Calculated properties

Task: estimate the DFT-r2SCAN result for a Zn atom (bonded to 4 O; 2.74 Å from the defect) at interstitial H (charge -1; as a hydroxyl; nearest metals Zn at 2.4 Å, Zn at 2.4 Å, In at 2.6 Å, Zn at 2.7 Å and In at 2.9 Å) in amorphous indium zinc oxide with an atomic In:Zn ratio of 1:5 (remark: not checked against measurements; a learned potential made the glass; it may ionize in a larger cell; metals trap two of the electrons, and in HSE06 such forms are almost never as stable as charge +1; without the cell's charged background, about 0.2 eV higher per unit of positive charge; with the core hole its sign may differ).
Answer: Zn 1s BE shift (initial state only) vs. mean Zn BE of the defect-free film -0.27 eV and Zn 1s BE shift (initial state only, same atom, defective minus pristine) -0.19 eV

Q: What does rev-vdW-DF2 give for the reaction Hf(NH3)CpCl* → Hf(NH3)(Cp)* + Cl* on Hf/N-terminated HfN(100) (remark: this method missed its lab check)?
A: The activation energy from the adsorbed reactant is 0.50 eV.

Task: estimate the DFT-HSE06 result for V_O+NH near the interface of amorphous ZrO2 on amorphous Al2O3 (distance from interface 1 into the amorphous Al2O3: 0.1 Å) (remark: one site in one model).
Answer: total spin moment in charge state 0 0.00 μB

Task: estimate the LAK on r2SCAN geometries result for an O atom (bonded to 1 Ga and 2 Zn; to 2 Ga and 1 Zn without the defect; 3.64 Å from the defect) at interstitial H (charge +1; as a hydroxyl; nearest metals Ga at 2.4 Å, Zn at 2.5 Å, Ga at 3.0 Å, Ga at 3.1 Å and Ga at 3.2 Å) in amorphous Ga-Zn oxide (Ga:Zn = 5:1) (remark: such values missed their lab check; a learned potential made the glass).
Answer: ¹⁷O C_Q 4.23 MHz

Q: What does HSE06 on r2SCAN geometries give for an O atom (bonded to 2 In and 2 Ga; 3.83 Å from the defect) at an O vacancy (charge +2; the missing O was bonded to 1 In and 2 Ga; nearest metals In at 2.2 Å, Ga at 2.4 Å, Ga at 3.2 Å, In at 3.7 Å and Ga at 3.8 Å) in amorphous In-Ga-Zn-O (In:Ga:Zn = 3:2:1) (remark: such values missed their lab check; a learned potential made the glass)?
A: The ¹⁷O C_Q is 3.31 MHz.

Task: estimate the RPBE on r2SCAN geometries result for one impact of a neutral 75 eV Ar atom on clean Mo(110) surface (normal incidence, impact line 0.87 Å from a top Mo atom and 0.84 Å from another Mo atom 2.1 Å below the top, slab at 0 K, at peak force on the projectile) (remark: not checked against measurements; one trajectory, not a mean).
Answer: potential energy V (zero for the slab at rest with the projectile far away) 34.36 eV

Q: What does PBEsol on r2SCAN geometries give for Pt on W's site in WN (space group Pm-3m) (rich limits set by the pure elements or spontaneous vacancies, ignoring other compounds) (remark: not checked against measurements)?
A: The Pt impurity formation energy in the W-rich limit, referenced to bulk Pt is 3.16 eV and the Pt impurity formation energy in the N-rich limit, referenced to bulk Pt is 2.07 eV.

Task: estimate the RPBE//r2SCAN+rVV10 result for the reaction O-Sb(OEt)2* + Sb(SiMe3)3 → O-Sb(OEt)(Sb(SiMe3)2)* + SiMe3(OEt) (ligand swap with a co-reactant; following O-H* + Sb(OEt)3 → O-Sb(OEt)2* + EtOH; the grafted Sb is bonded to one O of the surface) on α-cristobalite SiO2(101) terminated by 4.9 non-geminal single silanol groups per nm² (A = 1.63 nm² per surface cell) (remark: not checked against measurements; includes a rearrangement after desorption).
Answer: maximum uphill energy along the full pathway through desorption, from any state to any later one 2.19 eV